{"compound": "corundum-type Ga2O3", "system": "+2% strain along the [0001] axis, no transverse cell relaxation", "method": "HSE06@PBE", "computed electronic band gap [eV]": 4.19, "expt.": "unstrained Ga2O3 (α, corundum, R-3c): band gap 5.1 eV"}